Relaxed structures from a DFT study of these cases:
- TiI4 adsorbed on a full inhibitor layer of butanethiol (bound by BuSH → C4H9S* + ½ H2; 6.1 per nm²) on bare Cu(111)
- the reaction [C4H9S]* + TiI4 → I* + [C4H9S]TiI3 at a full inhibitor layer of butanethiol (bound by BuSH → C4H9S* + ½ H2; 6.1 per nm²) on bare Cu(111)
- the reaction TiI4 → TiI3* + I* at a full inhibitor layer of butanethiol (bound by BuSH → C4H9S* + ½ H2; 6.1 per nm²) on bare Cu(111)
- TiI4 adsorbed on a full inhibitor layer of butanethiol (bound by BuSH → C4H9S* + ½ H2; 6.1 per nm²), less one molecule per cell, on bare Cu(111)
- the reaction [C4H9S]* + TiI4 → I* + [C4H9S]TiI3 at a full inhibitor layer of butanethiol (bound by BuSH → C4H9S* + ½ H2; 6.1 per nm²), less one molecule per cell, on bare Cu(111)
- the reaction TiI4 → TiI3* + I* at a full inhibitor layer of butanethiol (bound by BuSH → C4H9S* + ½ H2; 6.1 per nm²), less one molecule per cell, on bare Cu(111)

They can include metastable forms and reference structures, such as a clean host or a free molecule. Learned potentials proposed many of the starting structures, and made any amorphous part.

A slab (C36Cu108H81I4S9Ti), relaxed in r2SCAN+rVV10 with the first 54 atoms held:
239
Lattice="13.0813 0 0 -6.5407 11.3288 0 0 0 32.5" pbc="T T F"
Cu 2.907 0 6
Cu 7.267 0 6
Cu 11.628 0 6
Cu 0.727 1.259 6
Cu 5.087 1.259 6
Cu 9.448 1.259 6
Cu -1.454 2.518 6
Cu 2.907 2.518 6
Cu 7.267 2.518 6
Cu 0.727 3.776 6
Cu 5.087 3.776 6
Cu 9.448 3.776 6
Cu -1.454 5.035 6
Cu 2.907 5.035 6
Cu 7.267 5.035 6
Cu -3.634 6.294 6
Cu 0.727 6.294 6
Cu 5.087 6.294 6
Cu -1.454 7.553 6
Cu 2.907 7.553 6
Cu 7.267 7.553 6
Cu -3.634 8.811 6
Cu 0.727 8.811 6
Cu 5.087 8.811 6
Cu -5.814 10.07 6
Cu -1.453 10.07 6
Cu 2.907 10.07 6
Cu 1.454 0 8.056
Cu 5.814 0 8.056
Cu 10.174 0 8.056
Cu -0.727 1.259 8.056
Cu 3.634 1.259 8.056
Cu 7.994 1.259 8.056
Cu 1.454 2.518 8.056
Cu 5.814 2.518 8.056
Cu 10.174 2.518 8.056
Cu -0.727 3.776 8.056
Cu 3.634 3.776 8.056
Cu 7.994 3.776 8.056
Cu -2.907 5.035 8.056
Cu 1.454 5.035 8.056
Cu 5.814 5.035 8.056
Cu -0.727 6.294 8.056
Cu 3.634 6.294 8.056
Cu 7.994 6.294 8.056
Cu -2.907 7.553 8.056
Cu 1.454 7.553 8.056
Cu 5.814 7.553 8.056
Cu -5.087 8.811 8.056
Cu -0.727 8.811 8.056
Cu 3.634 8.811 8.056
Cu -2.907 10.07 8.056
Cu 1.454 10.07 8.056
Cu 5.814 10.07 8.056
Cu 2.164 1.245 10.135
Cu 6.524 1.244 10.134
Cu 10.884 1.244 10.136
Cu -0.007 2.511 10.095
Cu 4.354 2.511 10.095
Cu 8.714 2.51 10.094
Cu 2.176 3.754 10.096
Cu 6.536 3.754 10.096
Cu 10.897 3.753 10.093
Cu -0.014 5.021 10.133
Cu 4.344 5.021 10.135
Cu 8.704 5.021 10.132
Cu -2.187 6.288 10.092
Cu 2.174 6.287 10.095
Cu 6.534 6.288 10.095
Cu -0.005 7.53 10.096
Cu 4.356 7.53 10.096
Cu 8.716 7.532 10.095
Cu -2.197 8.797 10.135
Cu 2.164 8.797 10.136
Cu 6.525 8.798 10.134
Cu -4.367 10.065 10.095
Cu -0.007 10.063 10.095
Cu 4.353 10.063 10.095
Cu -2.185 11.307 10.097
Cu 2.176 11.306 10.096
Cu 6.535 11.307 10.096
Cu -1.448 2.557 12.147
Cu 2.914 2.558 12.148
Cu 7.274 2.558 12.145
Cu 0.733 3.72 12.146
Cu 5.094 3.721 12.147
Cu 9.454 3.718 12.142
Cu -1.449 5.028 12.143
Cu 7.272 5.028 12.149
Cu -3.627 6.337 12.14
Cu 0.733 6.334 12.146
Cu 5.094 6.334 12.148
Cu -1.447 7.496 12.145
Cu 2.913 7.497 12.147
Cu 7.274 7.497 12.146
Cu 5.093 8.804 12.15
Cu -5.807 10.112 12.146
Cu -1.448 10.11 12.147
Cu 2.913 10.109 12.148
Cu -3.627 11.275 12.148
Cu 0.733 11.271 12.146
Cu 5.092 11.273 12.148
Cu 0.732 1.253 12.15
Cu 5.092 1.252 12.152
Cu 9.448 1.25 12.153
Cu 2.911 5.028 12.15
Cu -3.632 8.806 12.152
Cu 0.73 8.804 12.151
S 3.572 1.253 13.915
S 7.912 1.252 13.914
S 12.293 1.252 13.911
S 1.387 5.029 13.912
S 5.751 5.027 13.912
S 10.102 5.029 13.897
S -0.798 8.803 13.911
S 3.575 8.803 13.911
S 7.92 8.805 13.913
H -1.192 4.153 15.247
H -1.2 5.924 15.242
H 0.984 0.374 15.281
H 5.344 0.373 15.285
H 9.697 0.372 15.269
H 0.981 2.145 15.271
H 5.341 2.144 15.278
H 9.695 2.143 15.26
H 7.529 4.147 15.275
H 3.171 4.154 15.272
C -1.829 5.035 15.345
H 3.162 5.925 15.264
H 7.527 5.918 15.266
H -3.385 7.919 15.275
H 0.982 7.927 15.273
H 5.345 7.927 15.284
H -3.383 9.69 15.269
H 0.977 9.698 15.264
H 5.342 9.698 15.273
C 0.349 1.259 15.373
C 4.709 1.258 15.378
C 9.063 1.257 15.366
C 2.533 5.037 15.368
C 6.895 5.032 15.37
C -4.017 8.805 15.371
C 0.346 8.811 15.368
C 4.71 8.812 15.375
C -2.624 5.036 16.634
H 3.246 0.387 16.687
H 7.607 0.391 16.684
H 11.965 0.393 16.68
C -0.454 1.266 16.659
C 3.907 1.263 16.665
C 8.27 1.264 16.658
H -1.113 2.143 16.675
H 3.246 2.138 16.682
H 7.612 2.141 16.679
H 1.078 4.161 16.68
H 5.439 4.163 16.687
H 9.799 4.159 16.659
C 1.734 5.039 16.656
C 6.097 5.04 16.659
H -3.288 5.909 16.655
H 1.069 5.911 16.674
H 5.432 5.912 16.673
H -1.116 7.942 16.678
H 3.244 7.946 16.683
H 7.6 7.939 16.68
C -4.818 8.812 16.659
C -0.453 8.815 16.657
C 3.906 8.82 16.66
H -5.475 9.689 16.675
H -1.111 9.692 16.677
H 3.246 9.696 16.675
H -1.061 4.175 17.837
H -1.08 5.922 17.844
H 1.093 0.393 17.874
H 5.458 0.394 17.881
H 9.826 0.391 17.862
C 0.432 1.267 17.901
C 4.794 1.266 17.907
C 9.165 1.265 17.894
H 1.095 2.139 17.872
H 5.454 2.141 17.877
H 9.826 2.138 17.861
H 3.295 4.181 17.866
H 7.651 4.183 17.88
C -1.732 5.041 17.87
C 2.622 5.047 17.897
C 6.987 5.054 17.899
H 3.274 5.928 17.871
H 7.646 5.929 17.86
H -3.275 7.934 17.88
H 1.103 7.942 17.861
H 5.455 7.951 17.877
C -3.932 8.812 17.901
C 0.437 8.813 17.896
C 4.793 8.824 17.902
H -3.265 9.681 17.87
H 1.094 9.69 17.872
H 5.454 9.697 17.871
C -0.366 1.269 19.198
C 3.996 1.266 19.204
C 8.376 1.267 19.196
H 9.922 4.134 19.233
C -2.528 5.024 19.165
C 1.823 5.031 19.193
C 6.191 5.068 19.197
H -3.183 5.897 19.247
H 5.533 5.94 19.248
C -4.733 8.822 19.196
C -0.359 8.797 19.194
C 3.995 8.827 19.199
H 3.357 0.382 19.275
H 7.73 0.387 19.27
H 12.065 0.393 19.264
H 3.347 2.144 19.269
H -1.002 2.156 19.273
H 7.735 2.151 19.27
H 1.189 4.143 19.259
H 5.56 4.178 19.284
H 1.166 5.903 19.269
H -0.997 7.911 19.258
H 3.352 7.945 19.271
H 7.707 7.94 19.272
H -5.379 9.703 19.254
H -1.01 9.673 19.271
H 3.348 9.707 19.263
H -1.868 5.025 20.033
H 0.29 1.263 20.07
H 4.653 1.272 20.075
H 9.039 1.27 20.064
H 2.478 5.035 20.067
H 6.851 5.095 20.066
H -4.078 8.829 20.069
H 0.297 8.792 20.066
H 4.652 8.832 20.07
I -0.13 3.845 22.545
I 8.748 3.844 22.52
I -2.232 7.481 22.527
Ti -2.237 5.057 23.386
I -2.249 5.062 25.935

A slab (C36Cu108H81I4S9Ti), relaxed in r2SCAN+rVV10 with the first 54 atoms held:
239
Lattice="13.0813 0 0 -6.5407 11.3288 0 0 0 32.5" pbc="T T F"
Cu 2.907 0 6
Cu 7.267 0 6
Cu 11.628 0 6
Cu 0.727 1.259 6
Cu 5.087 1.259 6
Cu 9.448 1.259 6
Cu -1.454 2.518 6
Cu 2.907 2.518 6
Cu 7.267 2.518 6
Cu 0.727 3.776 6
Cu 5.087 3.776 6
Cu 9.448 3.776 6
Cu -1.454 5.035 6
Cu 2.907 5.035 6
Cu 7.267 5.035 6
Cu -3.634 6.294 6
Cu 0.727 6.294 6
Cu 5.087 6.294 6
Cu -1.454 7.553 6
Cu 2.907 7.553 6
Cu 7.267 7.553 6
Cu -3.634 8.811 6
Cu 0.727 8.811 6
Cu 5.087 8.811 6
Cu -5.814 10.07 6
Cu -1.453 10.07 6
Cu 2.907 10.07 6
Cu 1.454 0 8.056
Cu 5.814 0 8.056
Cu 10.174 0 8.056
Cu -0.727 1.259 8.056
Cu 3.634 1.259 8.056
Cu 7.994 1.259 8.056
Cu 1.454 2.518 8.056
Cu 5.814 2.518 8.056
Cu 10.174 2.518 8.056
Cu -0.727 3.776 8.056
Cu 3.634 3.776 8.056
Cu 7.994 3.776 8.056
Cu -2.907 5.035 8.056
Cu 1.454 5.035 8.056
Cu 5.814 5.035 8.056
Cu -0.727 6.294 8.056
Cu 3.634 6.294 8.056
Cu 7.994 6.294 8.056
Cu -2.907 7.553 8.056
Cu 1.454 7.553 8.056
Cu 5.814 7.553 8.056
Cu -5.087 8.811 8.056
Cu -0.727 8.811 8.056
Cu 3.634 8.811 8.056
Cu -2.907 10.07 8.056
Cu 1.454 10.07 8.056
Cu 5.814 10.07 8.056
Cu 2.168 1.25 10.13
Cu 6.528 1.25 10.13
Cu 10.888 1.25 10.13
Cu -0.002 2.517 10.09
Cu 4.359 2.517 10.091
Cu 8.719 2.517 10.091
Cu 2.18 3.757 10.092
Cu 6.541 3.758 10.093
Cu 10.901 3.758 10.092
Cu -0.013 5.026 10.129
Cu 4.348 5.026 10.13
Cu 8.708 5.026 10.131
Cu -2.182 6.293 10.091
Cu 2.179 6.294 10.09
Cu 6.539 6.293 10.091
Cu -0.001 7.534 10.092
Cu 4.36 7.534 10.092
Cu 8.72 7.534 10.093
Cu -2.194 8.802 10.131
Cu 2.167 8.802 10.131
Cu 6.528 8.802 10.131
Cu -4.362 10.069 10.092
Cu -0.002 10.07 10.091
Cu 4.358 10.069 10.091
Cu -2.18 11.31 10.092
Cu 2.18 11.31 10.092
Cu 6.54 11.31 10.092
Cu 0.735 1.252 12.141
Cu 5.095 1.253 12.142
Cu 9.455 1.253 12.143
Cu -1.444 2.559 12.142
Cu 2.917 2.558 12.143
Cu 7.277 2.558 12.144
Cu 0.736 3.719 12.138
Cu 5.096 3.721 12.142
Cu 9.456 3.721 12.141
Cu -1.445 5.029 12.142
Cu 2.913 5.029 12.142
Cu 7.275 5.029 12.144
Cu -3.625 6.336 12.144
Cu 0.736 6.336 12.141
Cu 5.096 6.335 12.142
Cu -1.445 7.497 12.141
Cu 2.916 7.497 12.141
Cu 7.276 7.497 12.142
Cu -3.627 8.806 12.145
Cu 0.733 8.806 12.144
Cu 5.094 8.805 12.144
Cu -5.805 10.111 12.145
Cu -1.444 10.112 12.144
Cu 2.916 10.112 12.144
Cu -3.624 11.274 12.14
Cu 0.736 11.274 12.141
Cu 5.096 11.273 12.141
S 3.574 1.252 13.904
S 7.937 1.252 13.905
S 12.297 1.252 13.901
S 1.381 5.025 13.899
S 5.753 5.026 13.904
S 10.118 5.028 13.901
S -0.794 8.805 13.905
S 3.57 8.804 13.905
S 7.93 8.804 13.906
H 1.01 0.379 15.247
H 5.356 2.154 15.244
H 3.174 5.913 15.235
H 5.366 0.382 15.254
H 9.736 0.39 15.253
H 0.993 2.151 15.25
H 9.71 2.161 15.253
H -1.192 4.148 15.272
H 3.164 4.141 15.25
H 7.522 4.122 15.262
C 2.537 5.031 15.346
H -1.188 5.92 15.258
H 7.544 5.894 15.257
H -3.361 7.934 15.261
H 0.988 7.924 15.262
H 5.344 7.916 15.268
H -3.378 9.705 15.259
H 0.991 9.696 15.251
H 5.357 9.688 15.252
C 0.369 1.259 15.351
C 4.729 1.265 15.353
C 9.091 1.266 15.356
C -1.823 5.037 15.363
C 6.9 5.016 15.36
C -4.003 8.813 15.361
C 0.357 8.812 15.358
C 4.718 8.808 15.361
C -0.422 1.248 16.644
C 3.942 1.268 16.649
C -2.626 5.049 16.649
C 1.749 5.048 16.642
H 3.286 0.39 16.681
H 7.66 0.365 16.679
H 12.006 0.367 16.664
C 8.301 1.254 16.651
H -1.089 2.118 16.673
H 3.278 2.141 16.672
H 7.623 2.115 16.673
H 1.087 4.175 16.681
H 5.428 4.167 16.673
H 9.786 4.181 16.669
C 6.105 5.029 16.651
H -3.278 5.931 16.663
H 1.092 5.926 16.658
H 5.461 5.917 16.673
H -1.097 7.947 16.682
H 7.636 7.924 16.68
H 3.248 7.96 16.677
C -4.795 8.807 16.654
C -0.435 8.821 16.652
C 3.922 8.825 16.652
H -5.465 9.675 16.677
H -1.092 9.698 16.672
H 3.277 9.711 16.671
H 1.142 0.38 17.844
H 9.885 0.423 17.85
H 5.504 2.153 17.836
H 3.326 5.926 17.814
H 1.131 9.694 17.843
H 5.507 0.406 17.851
C 0.472 1.247 17.881
C 4.845 1.279 17.88
C 9.2 1.278 17.884
H 1.125 2.128 17.858
H 9.837 2.169 17.852
H 7.646 4.128 17.854
H -1.093 4.162 17.875
H 3.299 4.179 17.858
C -1.745 5.043 17.895
C 6.999 5.012 17.888
C 2.652 5.064 17.872
H -1.072 5.909 17.87
H 7.675 5.875 17.858
H 1.121 7.947 17.855
H 5.462 7.929 17.861
H -3.227 7.953 17.858
C -3.898 8.819 17.889
C 0.465 8.824 17.884
C 4.816 8.814 17.889
H -3.247 9.7 17.854
H 5.492 9.676 17.855
H 12.113 0.35 19.239
C -0.326 1.233 19.177
C 4.06 1.292 19.185
C 8.414 1.255 19.188
H 9.874 4.181 19.25
C 6.208 5.022 19.19
C -2.554 5.056 19.184
C 1.864 5.111 19.173
H -3.19 5.945 19.243
H 1.228 5.999 19.219
C -4.687 8.813 19.192
C -0.319 8.837 19.19
C 4.024 8.833 19.19
H 3.419 0.41 19.272
H 7.798 0.354 19.263
H -0.973 2.112 19.252
H 7.744 2.117 19.262
H 3.413 2.171 19.25
H 1.213 4.239 19.277
H 5.549 4.152 19.26
H 5.58 5.914 19.264
H 7.757 7.927 19.262
H -0.962 7.956 19.275
H 3.365 7.963 19.264
H -5.335 9.691 19.266
H -0.96 9.72 19.258
H 3.397 9.727 19.257
H 2.524 5.132 20.043
H 0.328 1.234 20.051
H 4.726 1.306 20.05
H 9.081 1.278 20.052
H 6.872 5.008 20.056
H -1.906 5.052 20.062
H -4.023 8.815 20.059
H 0.35 8.841 20.053
H 4.686 8.825 20.058
I 2.134 2.603 22.442
I 11.021 2.563 22.505
I -0.003 6.213 22.461
Ti 0.037 3.796 23.338
I 0.078 3.806 25.888

A slab (C36Cu108H81S9), relaxed in r2SCAN+rVV10 with the first 54 atoms held:
234
Lattice="13.0813 0 0 -6.5407 11.3288 0 0 0 27.5" pbc="T T F"
Cu 2.907 0 6
Cu 7.267 0 6
Cu 11.628 0 6
Cu 0.727 1.259 6
Cu 5.087 1.259 6
Cu 9.448 1.259 6
Cu -1.454 2.518 6
Cu 2.907 2.518 6
Cu 7.267 2.518 6
Cu 0.727 3.776 6
Cu 5.087 3.776 6
Cu 9.448 3.776 6
Cu -1.454 5.035 6
Cu 2.907 5.035 6
Cu 7.267 5.035 6
Cu -3.634 6.294 6
Cu 0.727 6.294 6
Cu 5.087 6.294 6
Cu -1.454 7.553 6
Cu 2.907 7.553 6
Cu 7.267 7.553 6
Cu -3.634 8.811 6
Cu 0.727 8.811 6
Cu 5.087 8.811 6
Cu -5.814 10.07 6
Cu -1.453 10.07 6
Cu 2.907 10.07 6
Cu 1.454 0 8.055
Cu 5.814 0 8.055
Cu 10.174 0 8.055
Cu -0.727 1.259 8.055
Cu 3.634 1.259 8.055
Cu 7.994 1.259 8.055
Cu 1.454 2.518 8.055
Cu 5.814 2.518 8.055
Cu 10.174 2.518 8.055
Cu -0.727 3.776 8.055
Cu 3.634 3.776 8.055
Cu 7.994 3.776 8.055
Cu -2.907 5.035 8.055
Cu 1.454 5.035 8.055
Cu 5.814 5.035 8.055
Cu -0.727 6.294 8.055
Cu 3.634 6.294 8.055
Cu 7.994 6.294 8.055
Cu -2.907 7.553 8.055
Cu 1.454 7.553 8.055
Cu 5.814 7.553 8.055
Cu -5.087 8.811 8.055
Cu -0.727 8.811 8.055
Cu 3.634 8.811 8.055
Cu -2.907 10.07 8.055
Cu 1.454 10.07 8.055
Cu 5.814 10.07 8.055
Cu 6.535 1.249 10.127
Cu 10.889 1.245 10.137
Cu 2.171 1.251 10.132
Cu 0.003 2.513 10.103
Cu 4.363 2.523 10.091
Cu 8.722 2.512 10.094
Cu 2.18 3.765 10.097
Cu 6.544 3.759 10.104
Cu 10.903 3.753 10.094
Cu -0.01 5.023 10.132
Cu 4.348 5.027 10.138
Cu 8.71 5.02 10.138
Cu -2.185 6.285 10.1
Cu 2.179 6.301 10.107
Cu 6.532 6.28 10.074
Cu -0.007 7.533 10.104
Cu 4.349 7.528 10.1
Cu 8.723 7.524 10.092
Cu -2.179 8.8 10.108
Cu 2.157 8.8 10.144
Cu 6.505 8.799 10.09
Cu -4.359 10.075 10.093
Cu -0.006 10.068 10.103
Cu 4.352 10.073 10.1
Cu -2.185 11.316 10.095
Cu 2.181 11.298 10.104
Cu 6.533 11.319 10.076
Cu 0.739 1.21 12.143
Cu 9.452 1.235 12.147
Cu 5.104 1.254 12.125
Cu -1.446 2.54 12.147
Cu 2.912 2.559 12.129
Cu 7.28 2.566 12.148
Cu 9.453 3.712 12.145
Cu -1.445 5.021 12.138
Cu 0.733 6.34 12.144
Cu 5.117 6.351 12.149
Cu 7.272 7.58 12.098
Cu -3.655 8.799 12.105
Cu 5.096 8.801 12.135
Cu 7.27 10.02 12.094
Cu -1.471 10.114 12.134
Cu 0.739 11.258 12.148
Cu 0.732 3.702 12.156
Cu 5.097 3.722 12.155
Cu 2.925 5.041 12.154
Cu 7.272 5.065 12.154
Cu -3.67 6.367 12.177
Cu -1.475 7.485 12.152
Cu 2.933 7.519 12.187
Cu 0.713 8.802 12.174
Cu 2.938 10.082 12.183
Cu -3.669 11.228 12.183
Cu 5.113 11.257 12.159
S 3.617 1.221 13.857
S 7.902 1.247 13.903
S 12.331 1.23 13.91
S 1.41 4.995 13.89
S 5.742 5.014 13.91
S 10.143 4.991 13.879
S -0.854 8.779 13.893
S 3.354 8.796 14.025
H 5.587 9.472 14.695
H 5.291 7.75 15.009
H 5.433 0.223 15.076
C 4.87 8.755 15.103
H 1.023 0.232 15.209
H 9.751 0.391 15.175
H 9.688 2.16 15.224
H 7.66 5.657 15.227
C 4.697 0.983 15.343
C 9.092 1.249 15.323
H 1.086 1.999 15.268
H -1.342 3.86 15.26
H 3.028 3.869 15.262
H 7.369 3.911 15.289
H -1.102 5.613 15.296
H 0.77 7.73 15.317
C 0.424 1.134 15.35
C -1.851 4.822 15.367
C 2.472 4.801 15.398
C 6.893 4.892 15.361
H 3.181 5.632 15.383
H 5.216 1.935 15.482
C 0.109 8.588 15.461
H 0.728 9.485 15.547
H -3.176 10.955 16.305
C 3.866 0.571 16.54
H -1.394 7.49 16.533
C 4.52 9.099 16.541
H 12.002 0.28 16.596
C -0.374 1.113 16.636
C 8.355 1.184 16.647
H 0.849 4.017 16.568
H 9.623 4.149 16.623
C -2.67 4.909 16.64
C 6.112 5.078 16.646
H 5.626 6.058 16.624
C -0.827 8.419 16.644
H -1.565 9.227 16.647
H 4.065 10.094 16.566
H 7.758 0.266 16.692
H 3.075 1.308 16.717
H -0.987 2.02 16.691
H 7.644 2.015 16.717
H 5.306 4.338 16.701
C 1.621 4.79 16.653
H 1.091 5.746 16.742
H -3.181 5.879 16.679
H 2.635 8.09 16.736
H 5.465 9.178 17.097
H 4.016 7.113 17.18
C 3.599 8.122 17.253
H -0.94 11.15 17.581
H 9.949 2.121 17.748
H 5.613 2.41 17.682
C 4.713 0.426 17.804
H 10.009 0.38 17.759
C 9.322 1.227 17.827
H 2.96 3.57 17.797
H -1.268 3.781 17.822
H 7.786 5.732 17.824
H 1.094 0.09 17.85
C 0.471 0.99 17.901
H 7.483 4.011 17.921
C 2.455 4.535 17.905
C -1.808 4.731 17.887
C 6.987 4.988 17.892
H -1.036 5.506 17.906
H 1.17 1.831 17.973
H 3.249 5.286 17.974
H 0.665 7.601 17.966
C -0.072 8.412 17.971
H 0.508 9.34 18.06
C 5.122 1.759 18.409
H -2.411 11.212 18.555
C 3.401 8.491 18.717
H 4.242 2.267 18.807
H 2.948 9.482 18.815
H 12.024 0.066 19.133
H -1.542 7.318 19.127
C -0.4 0.94 19.151
C 8.627 1.204 19.18
H 5.811 1.618 19.241
H -1.037 1.827 19.221
H 0.849 3.78 19.157
H 9.732 3.96 19.207
C 1.632 4.541 19.186
C -2.614 4.768 19.178
C 6.191 5.202 19.172
H 5.714 6.186 19.174
H 2.752 7.78 19.232
C -0.998 8.263 19.169
H 4.356 8.516 19.249
H -1.735 9.068 19.204
H 7.955 0.344 19.265
H 8.025 2.102 19.333
H 5.405 4.451 19.278
H 1.15 5.511 19.343
H -3.16 5.709 19.28
H 9.351 1.142 19.994
H -1.966 4.662 20.05
H 0.21 0.89 20.053
H 2.255 4.323 20.055
H 6.832 5.143 20.053
H -0.441 8.286 20.107
H -1.009 10.992 20.481
S 2.798 0.716 20.874
H 1.305 10.024 21.016
H 4.816 1.904 21.394
C -1.181 11.15 21.551
C 4.366 0.964 21.737
H 7.147 0.984 21.842
H -1.631 10.224 21.924
C 1.12 10.231 22.074
C 6.696 0.069 22.243
H 0.712 9.321 22.519
H 2.085 10.429 22.545
H 4.155 1.095 22.804
H 6.527 0.256 23.309

A slab (C36Cu108H81I4S9Ti), relaxed in r2SCAN+rVV10 with the first 54 atoms held:
239
Lattice="13.0813 0 0 -6.5407 11.3288 0 0 0 32.5" pbc="T T F"
Cu 2.907 0 6
Cu 7.267 0 6
Cu 11.628 0 6
Cu 0.727 1.259 6
Cu 5.087 1.259 6
Cu 9.448 1.259 6
Cu -1.454 2.518 6
Cu 2.907 2.518 6
Cu 7.267 2.518 6
Cu 0.727 3.776 6
Cu 5.087 3.776 6
Cu 9.448 3.776 6
Cu -1.454 5.035 6
Cu 2.907 5.035 6
Cu 7.267 5.035 6
Cu -3.634 6.294 6
Cu 0.727 6.294 6
Cu 5.087 6.294 6
Cu -1.454 7.553 6
Cu 2.907 7.553 6
Cu 7.267 7.553 6
Cu -3.634 8.811 6
Cu 0.727 8.811 6
Cu 5.087 8.811 6
Cu -5.814 10.07 6
Cu -1.453 10.07 6
Cu 2.907 10.07 6
Cu 1.454 0 8.056
Cu 5.814 0 8.056
Cu 10.174 0 8.056
Cu -0.727 1.259 8.056
Cu 3.634 1.259 8.056
Cu 7.994 1.259 8.056
Cu 1.454 2.518 8.056
Cu 5.814 2.518 8.056
Cu 10.174 2.518 8.056
Cu -0.727 3.776 8.056
Cu 3.634 3.776 8.056
Cu 7.994 3.776 8.056
Cu -2.907 5.035 8.056
Cu 1.454 5.035 8.056
Cu 5.814 5.035 8.056
Cu -0.727 6.294 8.056
Cu 3.634 6.294 8.056
Cu 7.994 6.294 8.056
Cu -2.907 7.553 8.056
Cu 1.454 7.553 8.056
Cu 5.814 7.553 8.056
Cu -5.087 8.811 8.056
Cu -0.727 8.811 8.056
Cu 3.634 8.811 8.056
Cu -2.907 10.07 8.056
Cu 1.454 10.07 8.056
Cu 5.814 10.07 8.056
Cu 6.535 1.25 10.138
Cu 10.886 1.249 10.132
Cu 2.17 1.254 10.119
Cu -0.001 2.516 10.091
Cu 4.358 2.509 10.101
Cu 8.722 2.512 10.102
Cu 2.183 3.761 10.097
Cu 6.545 3.754 10.101
Cu 10.905 3.758 10.091
Cu -0.009 5.03 10.126
Cu 4.351 5.022 10.129
Cu 8.712 5.023 10.126
Cu -2.183 6.293 10.091
Cu 2.183 6.304 10.107
Cu 6.54 6.296 10.094
Cu -0.005 7.534 10.098
Cu 4.348 7.531 10.113
Cu 8.719 7.536 10.104
Cu -2.188 8.807 10.126
Cu 2.146 8.787 10.121
Cu 6.517 8.796 10.116
Cu -4.369 10.063 10.094
Cu -0.005 10.073 10.101
Cu 4.367 10.059 10.092
Cu -2.182 11.316 10.107
Cu 2.177 11.312 10.079
Cu 6.543 11.304 10.09
Cu 0.728 1.23 12.12
Cu -1.453 2.551 12.143
Cu 2.891 2.565 12.15
Cu 0.724 3.72 12.133
Cu 5.088 3.71 12.136
Cu 9.462 3.712 12.137
Cu -1.443 5.027 12.135
Cu 7.289 5.049 12.139
Cu 2.914 5.059 12.143
Cu -3.633 6.348 12.146
Cu 5.099 6.329 12.137
Cu 0.733 6.352 12.147
Cu -1.446 7.492 12.137
Cu 7.281 7.55 12.146
Cu -3.611 8.813 12.137
Cu 2.91 10.052 12.08
Cu 7.263 10.056 12.143
Cu -3.663 11.266 12.126
Cu 5.079 11.258 12.139
Cu 9.447 1.218 12.169
Cu 5.147 1.251 12.161
Cu 7.296 2.563 12.169
Cu 2.877 7.587 12.22
Cu 0.703 8.823 12.18
Cu 5.1 8.808 12.169
Cu -1.44 10.131 12.161
Cu 0.773 11.274 12.158
S 3.644 1.302 13.84
S 12.332 1.273 13.882
S 1.382 5.033 13.886
S 5.79 4.978 13.876
S 10.129 5.023 13.88
S -0.93 8.778 13.924
S 7.868 1.316 13.978
S 4.083 8.137 14.07
I -5.022 8.847 14.429
H 2.772 10.107 14.597
H 4.501 10.34 14.907
C 3.664 9.649 15.037
H 1.137 0.559 15.196
H 9.898 0.892 15.232
H 0.981 2.331 15.166
H 9.513 2.613 15.169
H -1.092 5.8 15.19
H 7.553 5.856 15.245
H 3.118 5.977 15.249
H 0.973 7.985 15.185
C 0.436 1.391 15.297
C 9.093 1.618 15.34
H -1.317 4.05 15.336
H 7.513 4.082 15.282
H 3.16 4.209 15.272
H 4.964 2.509 15.422
C -1.833 5.015 15.354
C 6.903 4.985 15.355
C 2.506 5.077 15.355
C 0.228 8.766 15.367
H 0.73 9.738 15.365
C 4.202 1.736 15.547
H 5.59 0.137 15.696
H 3.33 2.16 16.053
C 4.744 0.522 16.273
H -2.56 11.063 16.279
C 3.448 9.314 16.499
H 12.142 0.427 16.624
C -0.326 1.334 16.604
C 6.095 5.043 16.636
C 1.702 5.079 16.64
C -2.634 5.222 16.626
H 5.413 5.899 16.595
H -3.096 6.216 16.607
H -1.041 7.564 16.615
C -0.561 8.546 16.648
H 2.707 8.513 16.584
H 7.883 0.533 16.738
C 8.398 1.5 16.682
H -1.024 2.176 16.663
H 7.614 2.262 16.75
H 1.016 4.223 16.657
H 5.463 4.152 16.721
H 9.621 4.505 16.655
H 1.068 5.973 16.669
H -1.377 9.273 16.691
H 5.126 8.008 16.829
H 3.001 10.192 16.984
H 5.466 9.688 17.156
C 4.697 8.915 17.269
H 1.299 0.499 17.728
C 5.185 0.843 17.705
H 5.78 1.761 17.701
H 10.129 0.866 17.795
C 0.605 1.344 17.809
H 1.222 2.249 17.778
H 9.872 2.594 17.809
H 3.243 4.154 17.821
H 3.285 5.9 17.84
H 7.584 6.069 17.802
C 9.35 1.633 17.866
H -1.307 4.078 17.879
H 7.704 4.323 17.87
C 2.603 5.043 17.87
C -1.783 5.066 17.884
C 6.987 5.152 17.868
H -0.96 5.786 17.862
H 1.047 7.88 17.932
C 0.287 8.669 17.912
H 0.842 9.613 17.887
H 5.863 0.055 18.045
H 3.369 1.795 18.447
C 4.054 0.988 18.712
C 4.385 8.704 18.743
H 3.468 0.066 18.783
H 3.641 7.914 18.885
C -0.146 1.273 19.131
H 12.384 0.333 19.223
C 8.637 1.51 19.206
H -0.87 2.088 19.222
H 1.151 4.185 19.24
C 1.825 5.045 19.179
C 6.193 5.144 19.166
C -2.589 5.242 19.165
H 5.486 5.976 19.199
H -3.091 6.213 19.186
H -1.109 7.668 19.245
C -0.555 8.607 19.178
H -1.288 9.419 19.19
H 3.975 9.615 19.19
H 8.149 0.536 19.302
H 7.866 2.278 19.319
H 5.618 4.219 19.273
H 9.719 4.475 19.255
H 1.215 5.947 19.277
H 5.274 8.433 19.313
H 4.452 1.208 19.705
H 0.532 1.343 19.984
H 9.336 1.611 20.039
H 2.498 5.007 20.038
H -1.951 5.175 20.048
H 6.847 5.234 20.036
H 0.061 8.698 20.075
H -4.915 10.725 20.721
H -2.75 9.536 20.947
S 7.547 8.44 21.052
H -0.725 10.976 21.413
C -4.745 10.028 21.545
H 3.553 0.668 21.717
C -3.268 9.866 21.853
I 4.507 6.559 22.423
H -5.263 10.447 22.418
I 4.582 10.764 22.352
C -1.143 11.128 22.412
C -2.664 11.173 22.362
H -3.132 9.076 22.598
Ti 6.009 8.621 22.68
H 5.812 0.726 22.811
H -0.794 10.308 23.043
H 3.473 0.06 23.357
I 7.192 8.595 24.973
